Calculated properties

Crystal; Space group; Method; Result
MgCu2SiSe4; Pmn21; HSE06; theoretical min. direct gap 2.10 eV
AuSeO3; P-1; HSE06+D3; "theoretical min. direct gap 2.71 eV; bandgap calculated with spin–orbit coupling (SOC) 2.37 eV; density ρ 6.92 g/cc; energy above the convex hull of competing phases 50 meV atom⁻¹"